Relaxed structures from a DFT study of interstitial H near the interface of Si3N4 on the polar faces of GaN

They can include metastable forms and reference structures, such as a clean host or a free molecule. Learned potentials proposed many of the starting structures, and made any amorphous part.

A periodic cell (Ga75H22N146Si50, charge +1), relaxed in r2SCAN:
293
Lattice="11.4786 0 0 -0.4415 11.4701 0 -0.2932 -0.2245 23.9293" pbc="T T T"
H 7.298 10.223 0.003
N 10.188 1.204 0.412
N 0.044 6.623 0.54
N 9.207 4.409 0.67
N 1.704 0.41 0.819
N 3.825 2.702 0.828
N 0.762 3.554 0.826
N 6.139 4.98 0.751
N 2.171 8.841 0.818
N 10.548 9.622 0.775
N 4.297 11.069 0.765
N 3.065 5.764 0.853
N 8.316 7.334 0.919
N 5.274 8.072 0.885
N 7.021 1.967 1.025
N 7.437 10.371 0.992
Ga 8.921 2.527 1.198
Ga 0.437 1.66 1.349
Ga 10.146 7.829 1.347
Ga 9.249 10.951 1.321
Ga 6.492 0.133 1.438
Ga 5.592 3.248 1.416
Ga 10.979 4.888 1.416
Ga 4.751 6.266 1.412
Ga 1.792 7.019 1.363
Ga 0.85 10.166 1.381
Ga 3.376 0.885 1.458
Ga 2.57 4.084 1.463
Ga 7.856 5.546 1.463
Ga 3.911 9.311 1.488
Ga 7.011 8.58 1.562
H 7.171 2.021 2.032
N 8.803 2.489 3.239
N 0.364 1.727 3.323
N 10.975 4.821 3.332
N 1.701 7.077 3.345
N 10.113 7.834 3.305
N 9.227 10.926 3.291
N 6.539 0.185 3.386
N 3.482 0.935 3.4
N 5.66 3.244 3.367
N 2.577 3.99 3.4
N 7.881 5.534 3.376
N 4.822 6.304 3.377
N 3.917 9.351 3.403
N 0.823 10.111 3.352
N 7.01 8.598 3.459
Ga 1.687 0.435 3.992
Ga 10.103 1.222 3.99
Ga 7.007 1.977 4.045
Ga 3.897 2.72 4.038
Ga 0.809 3.496 3.998
Ga 9.22 4.255 3.98
Ga 6.109 5.024 4.028
Ga 3.03 5.795 3.988
Ga -0.043 6.591 4.018
Ga 8.362 7.321 4.02
Ga 2.127 8.848 4.022
Ga 10.541 9.632 3.977
Ga 7.467 10.409 4.012
Ga 5.235 8.07 4.06
Ga 4.345 11.14 4.062
N 10.099 1.212 5.947
N 0.816 3.496 5.948
N 9.222 4.258 5.925
N 3.03 5.792 5.945
N 10.536 9.635 5.931
N 1.695 0.444 5.957
N 7.014 1.973 5.961
N 3.909 2.73 5.978
N 6.122 5.018 5.961
N -0.059 6.57 5.958
N 8.351 7.33 5.954
N 5.234 8.083 5.988
N 2.137 8.863 5.965
N 7.461 10.403 5.955
N 4.351 11.147 5.997
Ga 6.564 0.183 6.62
Ga 3.452 0.952 6.629
Ga 0.388 1.719 6.627
Ga 8.782 2.482 6.602
Ga 5.671 3.239 6.612
Ga 2.581 4.012 6.606
Ga 10.988 4.776 6.592
Ga 7.893 5.539 6.568
Ga 4.79 6.288 6.605
Ga 1.72 7.073 6.596
Ga 10.112 7.866 6.604
Ga 7.012 8.61 6.581
Ga 3.9 9.356 6.616
Ga 0.816 10.138 6.625
Ga 9.225 10.898 6.613
N 8.769 2.485 8.542
N 11.001 4.778 8.539
N 7.889 5.552 8.499
N 4.797 6.276 8.546
N 1.726 7.076 8.533
N 10.118 7.893 8.548
N 7.006 8.615 8.518
N 3.901 9.345 8.55
N 6.556 0.181 8.567
N 3.454 0.955 8.577
N 0.397 1.716 8.594
N 5.674 3.225 8.55
N 2.585 4.006 8.558
N 0.826 10.137 8.59
N 9.223 10.898 8.567
Ga 9.215 4.291 9.134
Ga -0.045 6.589 9.14
Ga 8.344 7.342 9.123
Ga 5.243 8.071 9.144
Ga 10.097 1.214 9.202
Ga 7.002 1.967 9.197
Ga 3.903 2.738 9.225
Ga 0.841 3.502 9.246
Ga 6.138 5.008 9.164
Ga 3.022 5.788 9.202
Ga 2.142 8.846 9.225
Ga 7.455 10.383 9.195
Ga 4.324 11.128 9.184
Ga 1.715 0.43 9.288
Ga 10.555 9.668 9.287
N 8.355 7.365 11.035
N 10.074 1.231 11.137
N 9.208 4.329 11.053
N 6.152 4.973 11.109
N 3.015 5.79 11.144
N -0.049 6.623 11.057
N 5.256 8.036 11.076
N 4.286 11.082 11.115
N 7.003 1.949 11.158
N 3.905 2.745 11.175
N 0.838 3.515 11.239
N 2.156 8.82 11.178
N 7.441 10.383 11.157
N 1.727 0.417 11.266
N 10.564 9.731 11.315
Ga 6.486 0.143 11.716
Ga 8.785 2.553 11.7
Ga 10.971 4.856 11.656
Ga 7.881 5.612 11.718
Ga 4.807 6.24 11.706
Ga 10.103 7.886 11.732
Ga 7.009 8.575 11.704
Ga 5.678 3.206 11.778
Ga 1.686 7.038 11.817
Ga 3.942 9.27 11.753
Ga 3.499 0.952 11.869
Ga 0.361 1.7 11.856
Ga 2.613 4.041 11.926
Ga 9.138 10.988 11.873
Ga 0.94 10.091 12.009
H 3.772 1.107 13.448
H 0.218 1.509 13.393
N 6.114 -0.02 13.547
N 8.957 2.939 13.55
N 10.805 5.187 13.586
N 8.093 5.764 13.633
N 5.025 6.089 13.599
N 10.01 7.808 13.629
N 6.996 8.27 13.593
N 1.415 7.112 13.739
N 4.072 8.666 13.742
N 2.964 4.261 13.799
N 9.039 -0.022 13.93
N 5.593 3.12 13.864
H -0.002 4.524 14.004
N 1.583 9.801 13.953
H 6.565 3.37 14.085
Si 9.161 4.56 14.082
Si 8.414 7.407 14.147
H 4.277 9.605 14.123
Si 5.509 7.596 14.192
Si -0.205 6.823 14.263
Si 4.571 4.635 14.354
H 0.459 2.649 14.45
Si 2.397 8.321 14.478
H 9.338 10.951 14.479
Si 5.613 1.314 14.572
Si 6.973 11.156 14.615
Si 8.847 1.699 14.709
N 0.565 3.385 15.154
Si 0.912 10.586 15.244
N 7.269 1.356 15.279
Si 2.188 3.89 15.266
N 1.538 0.794 15.499
N 9.214 4.315 15.749
N 10.686 10.632 15.668
N 4.67 0.444 15.903
N 10.108 1.822 15.908
N 3.383 2.725 15.85
N 5.707 7.63 15.905
N 8.482 7.843 15.854
N 6.603 10.155 15.925
N -0.373 6.773 16.015
N 4.726 4.819 16.085
Si 10.625 3.446 16.171
N 2.818 8.026 16.169
Si -0.086 0.793 16.269
Si 3.036 1.162 16.276
H 9.055 5.107 16.358
N 1.967 5.238 16.399
Si 7.051 8.569 16.437
Si 9.819 7.569 16.893
Si 4.39 7.912 16.898
N 1.305 10.018 16.889
Si 5.283 10.846 16.91
Si 4.556 3.328 16.978
H 6.439 2.046 17.062
Si 3.464 5.379 17.198
Si 0.515 5.737 17.15
Si -0.348 10.184 17.287
N 4.263 9.561 17.531
N 11.084 4.196 17.614
Si 2.525 9.154 17.594
N 5.716 2.351 17.722
N 2.61 1.337 17.927
H 6.814 6.037 17.852
N 10.323 8.9 17.933
N -0.126 0.304 17.993
N 9.408 6.424 18.09
N 4.08 6.682 18.101
N 6.869 0.103 18.165
N 3.518 3.99 18.201
N 7.101 8.748 18.151
H 2.053 0.6 18.332
H 8.781 2.122 18.584
N 0.618 6.729 18.591
Si 7.939 5.983 18.799
Si 2.685 2.72 18.928
Si 7.388 10.343 18.868
Si 10.072 3.873 19.046
Si 5.933 1.255 19.138
N 9.647 2.19 19.115
N 8.365 4.414 19.337
N 2.12 8.837 19.331
Si 10.375 0.67 19.397
Si 10.577 6.499 19.371
N 8.994 10.657 19.484
Si 10.126 9.285 19.631
Si 6.515 8.113 19.714
Si 4.287 6.262 19.819
N 4.992 -0.077 19.949
Si 1.62 7.256 19.937
N 1.309 3.018 19.956
N 3.815 2.293 20.13
N 10.934 4.963 20.079
N 5.445 4.882 20.178
N 2.579 5.847 20.275
N 7.511 6.854 20.258
N 9.914 7.764 20.317
N 4.908 7.909 20.272
N 6.65 9.746 20.31
N 6.418 2.444 20.382
Si 7.125 4.021 20.429
N 2.157 0.307 20.507
Si 1.135 4.644 20.603
N -0.017 9.879 20.591
Si 1.725 10.051 20.572
Si 3.789 0.729 20.788
Si 4.909 3.348 20.757
Si 4.791 9.719 20.79
Si 1.144 1.589 21.037
N 11.003 0.933 21.117
H -0.378 10.689 21.109
Si 8.707 7.383 21.468
H 0.177 8.225 21.519
N 0.719 7.361 21.563
N 3.144 9.859 21.669
H 7.565 0.932 21.945
Si 7.264 10.098 21.907
N 8.363 0.304 22.094
N 7.374 4.282 22.176
N 0.783 4.82 22.318
N 8.225 8.764 22.324
N 4.536 3.617 22.422
N 9.557 6.03 22.363
N 5.536 10.137 22.398
N 4.094 0.927 22.473
Si 9.814 1.256 22.452
N 1.681 2.288 22.53
N 10.122 3.027 22.511
H 5.507 6.126 22.558
Si -0.148 6.233 22.641
Si 8.984 4.403 22.815
Si 5.795 4.726 22.923
Si 4.047 10.803 22.936
Si 3.424 2.392 23.029
Si 0.389 3.343 23.032
H 1.934 8.612 23.725
H 10.179 9.381 23.683
H 7.969 7.261 23.837
H 5.02 7.903 23.794

A periodic cell (Ga75H22N146Si50, charge +1), relaxed in r2SCAN:
293
Lattice="11.4786 0 0 -0.4415 11.4701 0 -0.2932 -0.2245 23.9293" pbc="T T T"
H 7.184 10.296 0.019
N 10.191 1.172 0.308
Ga 8.723 2.479 0.515
N 0.029 6.613 0.549
N 9.18 4.406 0.616
N 1.683 0.421 0.84
N 3.848 2.707 0.848
N 0.748 3.548 0.828
N 6.13 4.973 0.767
N 2.164 8.847 0.832
N 10.537 9.621 0.785
N 4.312 11.093 0.788
N 7.028 1.982 0.926
N 3.051 5.763 0.864
N 8.302 7.335 0.927
N 5.258 8.071 0.894
N 7.407 10.398 1.001
Ga 0.395 1.663 1.345
Ga 9.225 10.949 1.302
Ga 10.943 4.855 1.417
Ga 4.741 6.258 1.423
Ga 1.78 7.019 1.374
Ga 10.132 7.827 1.354
Ga 0.838 10.171 1.391
Ga 6.531 0.252 1.484
Ga 3.368 0.894 1.464
Ga 5.681 3.195 1.454
Ga 2.576 4.076 1.472
Ga 7.843 5.538 1.464
Ga 3.911 9.333 1.495
Ga 6.994 8.6 1.558
H 8.55 2.432 2.585
N 0.316 1.729 3.326
N 10.934 4.815 3.337
N 10.09 7.834 3.313
N 9.199 10.934 3.286
N 6.505 0.191 3.424
N 3.453 0.939 3.413
N 5.625 3.249 3.4
N 2.54 3.991 3.41
N 7.858 5.536 3.382
N 4.8 6.304 3.389
N 1.677 7.076 3.353
N 3.892 9.351 3.413
N 0.798 10.113 3.362
N 6.987 8.607 3.46
N 8.725 2.486 3.585
Ga 1.66 0.439 3.995
Ga 0.775 3.495 4.008
Ga 6.083 5.024 4.045
Ga 3.007 5.795 3.996
Ga -0.066 6.591 4.023
Ga 8.334 7.331 4.025
Ga 2.103 8.849 4.029
Ga 10.515 9.633 3.98
Ga 7.437 10.417 4.024
Ga 10.1 1.184 4.061
Ga 6.9 1.963 4.098
Ga 3.862 2.727 4.051
Ga 9.195 4.311 4.059
Ga 5.213 8.073 4.066
Ga 4.311 11.137 4.074
N 10.51 9.638 5.937
N 1.668 0.45 5.964
N 10.081 1.206 5.999
N 6.963 1.97 6.021
N 3.878 2.734 5.994
N 0.787 3.498 5.96
N 9.199 4.275 5.984
N 6.099 5.021 5.979
N 3.006 5.794 5.954
N -0.082 6.569 5.965
N 8.326 7.334 5.962
N 5.212 8.086 5.996
N 2.112 8.865 5.973
N 7.437 10.408 5.97
N 4.322 11.147 6.012
Ga 6.533 0.18 6.647
Ga 3.426 0.954 6.64
Ga 8.744 2.481 6.623
Ga 5.637 3.245 6.643
Ga 2.554 4.015 6.618
Ga 10.971 4.782 6.621
Ga 7.863 5.552 6.598
Ga 4.767 6.293 6.615
Ga 1.696 7.076 6.603
Ga 10.089 7.867 6.611
Ga 6.988 8.614 6.591
Ga 3.875 9.357 6.626
Ga 0.792 10.141 6.631
Ga 9.2 10.891 6.641
Ga 0.37 1.722 6.655
N 7.866 5.56 8.524
N 1.707 7.079 8.54
N 6.987 8.618 8.529
N 6.533 0.179 8.593
N 3.433 0.958 8.59
N 0.381 1.72 8.617
N 8.748 2.488 8.564
N 5.649 3.233 8.578
N 2.564 4.01 8.57
N 10.985 4.782 8.563
N 4.777 6.282 8.556
N 10.1 7.896 8.556
N 3.881 9.348 8.56
N 0.806 10.141 8.598
N 9.203 10.897 8.59
Ga 9.195 4.295 9.148
Ga 8.326 7.349 9.138
Ga 10.077 1.218 9.216
Ga 6.979 1.97 9.21
Ga 3.88 2.741 9.241
Ga 6.115 5.014 9.183
Ga 3.002 5.793 9.211
Ga -0.062 6.594 9.153
Ga 5.225 8.075 9.154
Ga 2.124 8.849 9.232
Ga 7.435 10.384 9.212
Ga 4.301 11.13 9.199
Ga 1.697 0.432 9.303
Ga 0.824 3.506 9.266
Ga 10.538 9.669 9.3
N 8.343 7.371 11.049
N 9.194 4.335 11.067
N 6.137 4.979 11.126
N -0.061 6.628 11.068
N 5.244 8.041 11.086
N 4.27 11.086 11.13
N 10.06 1.236 11.151
N 6.988 1.953 11.172
N 3.889 2.748 11.19
N 3.002 5.794 11.153
N 2.144 8.823 11.184
N 7.427 10.386 11.172
N 1.713 0.421 11.282
N 0.824 3.52 11.257
N 10.553 9.735 11.326
Ga 6.472 0.147 11.725
Ga 8.769 2.558 11.709
Ga 10.957 4.862 11.665
Ga 7.867 5.617 11.731
Ga 4.792 6.247 11.716
Ga 10.091 7.891 11.742
Ga 6.997 8.58 11.715
Ga 5.663 3.21 11.787
Ga 1.675 7.043 11.824
Ga 3.929 9.274 11.762
Ga 3.484 0.956 11.886
Ga 0.346 1.704 11.87
Ga 2.601 4.046 11.938
Ga 9.126 10.992 11.883
Ga 0.929 10.093 12.015
H 0.2 1.516 13.407
H 3.767 1.114 13.462
N 6.109 -0.014 13.557
N 8.948 2.946 13.558
N 10.798 5.193 13.595
N 8.086 5.771 13.645
N 5.02 6.097 13.607
N 10.007 7.813 13.638
N 6.993 8.278 13.603
N 1.412 7.114 13.747
N 2.963 4.269 13.807
N 4.071 8.67 13.75
N 9.035 -0.016 13.936
N 5.59 3.126 13.873
H -0.007 4.53 14.009
N 1.59 9.802 13.951
H 6.564 3.376 14.087
Si 9.154 4.566 14.091
H 4.273 9.61 14.129
Si 8.41 7.413 14.155
Si 5.507 7.602 14.2
Si -0.208 6.828 14.269
H 0.46 2.663 14.449
Si 4.57 4.643 14.359
Si 2.398 8.322 14.483
H 9.336 10.957 14.482
Si 5.613 1.322 14.58
Si 6.971 11.162 14.62
Si 8.845 1.705 14.712
N 0.567 3.392 15.16
Si 0.925 10.595 15.237
N 7.268 1.362 15.285
Si 2.19 3.898 15.273
N 1.55 0.803 15.488
N 10.697 10.641 15.652
N 9.211 4.319 15.759
N 4.673 0.453 15.91
N 10.111 1.829 15.905
N 3.388 2.736 15.856
N 5.708 7.637 15.912
N 8.483 7.85 15.861
N 6.604 10.163 15.931
N -0.371 6.779 16.019
N 4.731 4.831 16.089
Si -0.076 0.803 16.248
Si 10.625 3.453 16.174
N 2.819 8.03 16.176
Si 3.042 1.171 16.276
H 9.057 5.113 16.366
N 1.971 5.245 16.406
Si 7.052 8.577 16.442
Si 9.823 7.579 16.894
Si 4.392 7.92 16.904
N 1.314 10.03 16.885
Si 5.285 10.855 16.915
Si 4.564 3.34 16.98
H 6.446 2.056 17.064
Si 3.469 5.389 17.202
Si 0.519 5.746 17.154
Si -0.341 10.194 17.271
N 4.265 9.57 17.534
N 11.087 4.206 17.615
Si 2.528 9.163 17.596
N 5.724 2.363 17.723
N 2.614 1.346 17.925
H 6.818 6.055 17.859
N 10.333 8.912 17.924
N -0.113 0.317 17.97
N 9.413 6.436 18.095
N 4.083 6.691 18.108
N 6.87 0.114 18.168
N 3.528 4.001 18.204
N 7.103 8.758 18.155
H 2.065 0.606 18.336
H 8.779 2.137 18.568
N 0.625 6.738 18.596
Si 7.944 6.002 18.804
Si 2.701 2.728 18.925
Si 7.392 10.354 18.868
Si 10.072 3.887 19.042
Si 5.929 1.266 19.139
N 9.645 2.202 19.099
N 8.366 4.429 19.338
N 2.129 8.845 19.335
Si 10.386 0.684 19.357
Si 10.584 6.511 19.374
N 9.005 10.672 19.464
Si 10.139 9.302 19.621
Si 6.518 8.127 19.718
Si 4.292 6.272 19.824
Si 1.626 7.267 19.941
N 5.005 -0.073 19.958
N 1.332 3.034 19.957
N 3.839 2.289 20.117
N 10.938 4.971 20.079
N 5.448 4.888 20.175
N 2.583 5.857 20.282
N 7.519 6.872 20.264
N 9.924 7.784 20.31
N 4.913 7.918 20.279
N 6.66 9.757 20.315
N 6.429 2.452 20.385
Si 7.118 4.036 20.419
N 2.173 0.315 20.504
Si 1.143 4.655 20.604
N -0.004 9.89 20.586
Si 1.739 10.06 20.578
Si 3.803 0.732 20.798
Si 4.912 3.355 20.763
Si 4.796 9.728 20.803
Si 1.171 1.605 21.025
N 11.031 0.95 21.062
H -0.363 10.703 21.097
Si 8.717 7.416 21.462
H 0.182 8.233 21.525
N 0.724 7.37 21.57
H 7.622 0.954 21.692
N 3.155 9.873 21.68
Si 7.268 10.111 21.912
N 8.37 0.333 22.027
N 7.37 4.298 22.167
N 0.774 4.821 22.319
N 9.566 6.063 22.348
N 8.243 8.79 22.329
Si 9.85 1.237 22.358
N 4.53 3.628 22.42
N 5.546 10.145 22.408
N 4.099 0.937 22.479
N 1.686 2.292 22.532
N 10.099 3.027 22.486
H 5.504 6.127 22.571
Si -0.14 6.244 22.651
Si 8.985 4.456 22.769
Si 5.785 4.727 22.943
Si 0.395 3.343 23.035
Si 4.064 10.821 22.962
Si 3.44 2.397 23.053
H 1.927 8.619 23.739
H 10.168 9.378 23.692
H 7.956 7.254 23.845
H 4.997 7.897 23.803

A periodic cell (Ga75H22N146Si50, charge -1), relaxed in r2SCAN:
293
Lattice="11.4786 0 0 -0.4415 11.4701 0 -0.2932 -0.2245 23.9293" pbc="T T T"
H 7.281 10.237 0.033
N 10.165 1.226 0.436
N 0.034 6.644 0.539
N 9.266 4.441 0.626
N 6.96 1.87 0.685
N 6.056 5.029 0.699
N 3.855 2.717 0.837
N 0.776 3.56 0.833
N 2.159 8.856 0.842
N 10.527 9.622 0.797
N 4.285 11.078 0.778
N 1.684 0.432 0.855
N 3.032 5.781 0.879
N 5.258 8.084 0.901
N 8.288 7.271 0.969
N 7.427 10.359 1.024
Ga 8.609 2.598 1.316
Ga 10.104 7.82 1.349
Ga 9.229 10.985 1.314
Ga 6.528 0.233 1.429
Ga 0.385 1.677 1.352
Ga 5.779 3.184 1.405
Ga 10.968 4.876 1.407
Ga 4.734 6.266 1.399
Ga 1.768 7.034 1.375
Ga 0.831 10.181 1.388
Ga 3.376 0.912 1.451
Ga 2.595 4.075 1.461
Ga 7.816 5.404 1.519
Ga 3.91 9.335 1.496
Ga 7.011 8.565 1.568
H 7.505 3.783 2.049
N 0.362 1.732 3.342
N 8.824 2.454 3.346
N 10.961 4.823 3.338
N 10.11 7.845 3.32
N 9.226 10.924 3.305
N 6.534 0.191 3.396
N 3.475 0.939 3.408
N 5.633 3.243 3.392
N 2.565 3.995 3.411
N 4.815 6.308 3.384
N 1.687 7.085 3.364
N 3.909 9.357 3.419
N 0.817 10.118 3.368
N 7.888 5.592 3.468
N 7.001 8.613 3.477
Ga 1.686 0.445 3.981
Ga 10.111 1.209 4.014
Ga 7.012 1.991 3.969
Ga 3.894 2.726 4.029
Ga 0.796 3.503 3.992
Ga 9.197 4.256 3.992
Ga 6.11 5.019 4.022
Ga 3.026 5.799 3.975
Ga -0.06 6.591 4.016
Ga 8.358 7.351 4.042
Ga 2.121 8.857 4.023
Ga 10.534 9.637 3.973
Ga 7.458 10.426 4
Ga 5.232 8.073 4.056
Ga 4.348 11.153 4.051
N 7.005 1.98 5.948
N 10.533 9.642 5.943
N 1.691 0.451 5.965
N 10.104 1.209 5.984
N 3.897 2.736 5.989
N 0.808 3.504 5.958
N 9.219 4.267 5.955
N 6.111 5.027 5.976
N 3.021 5.8 5.95
N -0.067 6.576 5.971
N 8.348 7.354 5.99
N 5.227 8.091 5.997
N 2.131 8.871 5.977
N 7.456 10.413 5.964
N 4.345 11.154 6.002
Ga 6.561 0.203 6.601
Ga 3.447 0.959 6.621
Ga 0.386 1.726 6.629
Ga 8.767 2.483 6.586
Ga 5.67 3.239 6.593
Ga 2.575 4.019 6.598
Ga 10.98 4.782 6.594
Ga 7.885 5.552 6.559
Ga 4.783 6.294 6.599
Ga 1.712 7.079 6.59
Ga 10.108 7.876 6.61
Ga 7.003 8.626 6.582
Ga 3.896 9.366 6.609
Ga 0.81 10.148 6.619
Ga 9.218 10.901 6.616
N 8.76 2.491 8.547
N 7.88 5.563 8.505
N 1.718 7.085 8.538
N 6.995 8.626 8.53
N 6.548 0.19 8.568
N 3.447 0.962 8.582
N 0.393 1.724 8.607
N 5.667 3.233 8.551
N 2.577 4.016 8.563
N 10.995 4.787 8.552
N 4.788 6.286 8.551
N 10.114 7.902 8.563
N 3.892 9.354 8.554
N 0.818 10.147 8.598
N 9.216 10.902 8.581
Ga 9.205 4.297 9.126
Ga -0.051 6.597 9.141
Ga 8.335 7.351 9.119
Ga 5.234 8.08 9.14
Ga 10.088 1.223 9.196
Ga 6.994 1.976 9.188
Ga 3.898 2.747 9.215
Ga 0.835 3.511 9.245
Ga 6.13 5.015 9.154
Ga 3.014 5.797 9.197
Ga 2.135 8.856 9.221
Ga 7.444 10.394 9.192
Ga 4.319 11.138 9.176
Ga 1.71 0.439 9.287
Ga 10.549 9.676 9.288
N 8.346 7.375 11.037
N 10.065 1.24 11.139
N 9.199 4.339 11.054
N 6.143 4.983 11.109
N 3.006 5.8 11.145
N -0.057 6.632 11.062
N 5.246 8.045 11.079
N 4.278 11.091 11.115
N 6.994 1.958 11.16
N 3.896 2.755 11.174
N 0.829 3.525 11.245
N 2.147 8.83 11.181
N 7.431 10.392 11.162
N 1.72 0.426 11.274
N 10.557 9.741 11.324
Ga 6.478 0.153 11.715
Ga 8.775 2.563 11.697
Ga 10.961 4.865 11.653
Ga 7.872 5.621 11.715
Ga 4.798 6.25 11.703
Ga 10.093 7.895 11.732
Ga 7 8.584 11.702
Ga 5.669 3.216 11.773
Ga 1.677 7.048 11.817
Ga 3.933 9.28 11.75
Ga 3.494 0.963 11.864
Ga 0.351 1.709 11.856
Ga 2.604 4.05 11.923
Ga 9.129 10.998 11.87
Ga 0.931 10.101 12.012
H 3.779 1.12 13.448
H 0.204 1.518 13.393
N 6.102 -0.015 13.546
N 8.946 2.949 13.55
N 10.793 5.198 13.586
N 8.082 5.773 13.633
N 5.013 6.099 13.6
N 9.997 7.817 13.63
N 6.985 8.278 13.592
N 1.403 7.122 13.739
N 4.06 8.677 13.743
N 2.951 4.273 13.795
N 9.026 -0.011 13.933
N 5.579 3.131 13.862
H -0.015 4.533 14.004
N 1.569 9.809 13.958
H 6.551 3.378 14.085
Si 9.151 4.57 14.082
Si 8.401 7.416 14.15
H 4.264 9.614 14.125
Si 5.497 7.606 14.194
Si -0.218 6.834 14.265
H 0.447 2.653 14.448
Si 4.557 4.645 14.352
Si 2.385 8.33 14.481
H 9.325 10.962 14.483
Si 5.591 1.319 14.569
Si 6.959 11.168 14.617
Si 8.834 1.709 14.709
N 0.551 3.393 15.147
Si 0.894 10.591 15.25
N 7.253 1.368 15.271
Si 2.175 3.9 15.263
N 1.519 0.798 15.495
N 9.204 4.323 15.749
N 10.67 10.637 15.674
N 3.366 2.73 15.839
N 4.653 0.447 15.898
N 10.097 1.83 15.903
N 5.695 7.643 15.904
N 8.469 7.853 15.856
N 6.59 10.167 15.924
N -0.387 6.785 16.013
N 4.709 4.825 16.081
Si 10.615 3.453 16.172
N 2.804 8.034 16.167
Si -0.103 0.798 16.279
Si 3.018 1.168 16.271
H 9.046 5.111 16.363
N 1.953 5.251 16.389
Si 7.039 8.583 16.444
Si 9.806 7.58 16.899
Si 4.376 7.92 16.899
N 1.289 10.021 16.891
Si 5.272 10.859 16.919
Si 4.537 3.333 16.973
H 6.427 2.057 17.061
Si 3.447 5.386 17.198
Si 0.503 5.747 17.152
Si -0.363 10.193 17.297
N 4.247 9.57 17.522
N 11.08 4.203 17.609
Si 2.511 9.161 17.602
N 5.693 2.353 17.709
H 6.822 6.039 17.834
N 2.581 1.344 17.914
N 10.301 8.912 17.935
N -0.143 0.311 17.999
N 9.404 6.427 18.087
N 4.065 6.69 18.095
N 6.846 0.116 18.17
N 3.491 3.992 18.187
N 7.087 8.765 18.152
H 2.043 0.602 18.334
N 0.611 6.746 18.582
H 8.728 2.139 18.697
Si 7.932 5.984 18.798
Si 2.676 2.717 18.93
Si 7.369 10.36 18.883
N 9.654 2.201 19.111
Si 10.068 3.881 19.051
Si 5.896 1.271 19.152
N 8.364 4.419 19.332
N 2.113 8.844 19.331
Si 10.368 0.681 19.425
Si 10.575 6.508 19.374
N 8.979 10.67 19.497
Si 10.111 9.294 19.642
Si 6.509 8.121 19.723
Si 4.285 6.267 19.821
N 4.976 -0.087 19.948
Si 1.612 7.262 19.94
N 1.318 3.02 19.968
N 3.852 2.268 20.074
N 5.435 4.889 20.139
N 10.943 4.971 20.067
N 7.506 6.858 20.245
N 2.573 5.854 20.266
N 9.903 7.77 20.31
N 4.899 7.915 20.265
N 6.643 9.75 20.319
N 6.413 2.465 20.359
Si 7.128 4.026 20.44
N 2.146 0.315 20.499
Si 1.135 4.646 20.619
N -0.024 9.885 20.588
Si 1.721 10.059 20.581
Si 4.904 3.357 20.735
Si 3.78 0.725 20.794
Si 4.782 9.728 20.808
N 10.995 0.918 21.13
Si 1.13 1.587 21.058
H -0.383 10.705 21.099
Si 8.704 7.374 21.473
H 0.17 8.227 21.511
N 0.713 7.364 21.552
N 3.136 9.87 21.674
Si 7.262 10.098 21.922
N 8.361 0.281 22.159
N 7.369 4.314 22.164
N 0.78 4.827 22.323
N 9.563 6.035 22.337
N 8.212 8.75 22.314
N 4.501 3.642 22.377
N 5.527 10.136 22.404
N 4.079 0.935 22.466
Si 9.805 1.249 22.528
N 1.681 2.294 22.534
N 10.139 3.022 22.484
H 5.488 6.138 22.473
H 7.582 0.794 22.599
Si -0.155 6.239 22.654
Si 8.992 4.401 22.818
Si 5.764 4.753 22.907
Si 0.381 3.343 23.041
Si 4.051 10.824 22.963
Si 3.439 2.406 23.051
H 1.925 8.628 23.749
H 10.162 9.386 23.705
H 5.011 7.918 23.812
H 7.932 7.138 23.884
